Computed values

## a regular In-O bond near the interface of amorphous SiO2 on amorphous InGaZnO4, 1.8 Å into the amorphous InGaZnO4 from interface 1, total charge 0, reaction: In-O + H2 → In-H + H-O
r2SCAN+rVV10 results
remark: one path at one site in one model; not checked against measurements
Ea,fwd: 0.24 eV
barrier height for the reverse reaction: 0.05 eV
ΔE = E_final − E_initial: 0.19 eV

## SiH2(NHtBu)2 adsorbed on bare W(110), adsorbed without dissociation, 0.67/nm²
r2SCAN+rVV10 results
energy cost of deforming the surface to its adsorbed geometry: 0.33 eV
E(adsorbate in adsorbed geometry) − E(relaxed free adsorbate): 2.31 eV
interaction energy (E_int) of the distorted fragments, adsorbate and surface: -6.68 eV
ΔEc,nl on adsorption (nonlocal dispersion term): -1.03 eV